Computed values

| Formula | Symmetry | Case | Functional | Remark | Surface energy [J/m²] |
|---|---|---|---|---|---|
| K2IrO4(001) | C2/m, no. 12 | 11.6 Å film | DFT-LDA | doubtful: it includes the strain energy of another functional's geometry | 0.5 |
| Ir4Co | I4/m | (110) surface, 12.6 Å film | HSE | doubtful: it includes the strain energy of another functional's geometry | 3.3 |
| Pt6Pd5Ga | Immm | (001) surface, 5.8 Å film | r²SCAN | - | 1.9 |
| MgGa2Al2(100) | I4/mmm, no. 139 | 6.2 Å film | rMS-RPBEl | doubtful: it includes the strain energy of another functional's geometry | 0.8 |